Calculated properties

Within transition-state theory on r2SCAN+rVV10, WOCl4 adsorbed on a full inhibitor layer of (dimethylamino)trimethylsilane (bound by SiMe3(NMe2) → SiC5H14N* + ½ H2; 2.0 per nm²) on bare W(110) surface (1.48 nm² surface unit cell) (remark: not checked against measurements; with estimated vibrations) is found to have a lg(A/s⁻¹) for desorption of the undissociated molecule, T = 400 °C of 17.7. MoCl5 adsorbed on a full inhibitor layer of 1-octanethiol (bound by OctSH → C8H17S* + ½ H2; 5.6 per nm²) on bare TiN(100) (1.78 nm² cell) was studied in transition-state theory on r2SCAN+rVV10 (remark: not checked against measurements; with estimated vibrations), where its lg(A/s⁻¹) for desorption of the undissociated molecule, T = 400 °C equals 16.8. Within transition-state theory on r2SCAN+rVV10, H2 adsorbed on non-crystalline HfO2 with 6.7 OH groups per square nanometre and Mo(=NtBu)2(NMe2) grafted onto O by dimethylamine elimination between Mo(=NtBu)2(NMe2)2 and a surface O-H group (2.39 nm² surface unit cell) (remark: not checked against measurements; one patch of a glass that a learned potential made; the reference surface relaxed to a lower form) is found to have a lg(A/s⁻¹) for desorption of the undissociated molecule, T = 250 °C of 12.7, a common logarithm of k_des in s⁻¹ for the molecularly adsorbed species leaving intact at 150 °C of 12.9, a common logarithm of k_des in s⁻¹ for the molecularly adsorbed species leaving intact at 250 °C of 12.8, a common logarithm of k_des in s⁻¹ for the molecularly adsorbed species leaving intact at 350 °C of 12.8 and a common logarithm of k_des in s⁻¹ for the molecularly adsorbed species leaving intact at 450 °C of 12.8. Within transition-state theory on r2SCAN+rVV10, H2 adsorbed on MoOF4-reacted AlN(0001) (N-H* → N-MoOF3*, HF byproduct) with an initial termination of NH2 on 3/4 and NH3 on 1/4 of the top Al sites (1.00 nm² surface unit cell) (remark: not checked against measurements; the polar slab has an unscreened field; the precursor's own reaction is doubtful; the reference surface relaxed to a lower form) is found to have a lg(A/s⁻¹) for desorption of the undissociated molecule, T = 250 °C of 12.8, a common logarithm of k_des in s⁻¹ for the molecularly adsorbed species leaving intact at 150 °C of 12.8, a common logarithm of k_des in s⁻¹ for the molecularly adsorbed species leaving intact at 250 °C of 12.9, a common logarithm of k_des in s⁻¹ for the molecularly adsorbed species leaving intact at 350 °C of 12.8 and a common logarithm of k_des in s⁻¹ for the molecularly adsorbed species leaving intact at 450 °C of 12.8.